DFT results

Task: estimate the DFT (r2SCAN) result for ScLuTa2O8 [P2].
Answer: mean distance from the Sc site to its 8 nearest neighbours 2.396 Å

Task: estimate the DFT-PBE result for wolframite-type scandium tantalate.
Answer: mean distance from the Sc site to its 8 nearest neighbours 2.410 Å